Computed values

NiAs deposited on GaAs(110) | r2SCAN with HSE06 band edges (remark: this method failed a lab check: a barrier's change between two contacts on one III–V crystal; this method failed a lab check: a barrier's change between two nitrides or other such compounds on Si or Ge) | barrier height Φ_Bn 0.61 eV | barrier height Φ_Bp 0.61 eV [lab value: NiAs on GaAs: Schottky barrier for electrons = 0.73 eV (film, (001) face, 1e+17 carriers per cm³, 298 K, effective barrier height, ideality factor 1.1, n-type Si-doped, MBE-grown NiAs, I-V)]